Simulation summary

DFT-HSE06 predicts that a B_Ga-Fe_Ga pair in wurtzite GaN (space group P63mc, #186) (charge 0, spin 5/2, about C1 symmetry, nucleus: Ga with 4 N at 1.94 to 1.95 Å, 3.22 Å from the atom with the most spin) (remark: the isotropic part lacks core polarization) has a principal value of A(⁶⁹Ga) closest to zero of 5.43 MHz, an intermediate-magnitude principal value of the ⁶⁹Ga hyperfine tensor of 6.19 MHz and a gallium-69 hyperfine parameter along the principal axis of strongest coupling of 8.80 MHz.

DFT-HSE06 predicts that a C_O-Mg_Ga pair in β-Ga2O3 (space group C2/m, #12) (charge 0, spin 1/2, on the O site with 3 Ga at a mean 1.91 Å and the Ga site with 6 O at a mean 2.00 Å, about C1 symmetry, nucleus: Ga with 3 O at 1.83 to 1.89 Å and 1 C at 1.93 Å, 1.93 Å from the atom with the most spin) (remark: the isotropic part lacks core polarization) has a principal value of A(⁶⁹Ga) closest to zero of -81.1 MHz, an intermediate-magnitude principal value of the ⁶⁹Ga hyperfine tensor of -107 MHz and a gallium-69 hyperfine parameter along the principal axis of strongest coupling of -113 MHz.